Crystal  Symmetry  Method  Result
BaHgO2  R-3m  r2SCAN  magnetic moment 0.00 μ_B/atom
AgCu2PSe4  I-42m  r2SCAN, harmonic  lowest Γ-point optical phonon frequency (r2SCAN, negative if imaginary) 21 cm-1; ω_max(Γ) (r2SCAN, no LO-TO splitting) 365 cm-1; lowest phonon frequency at cell-doubling wave vectors from r2SCAN (negative values denote imaginary modes) 32 cm-1; frequency of the most unstable phonon mode from r2SCAN (negative, or 0 if all modes are stable) 0 cm-1; highest phonon frequency calculated with r2SCAN 384 cm-1; r²SCAN mean phonon frequency 153 cm-1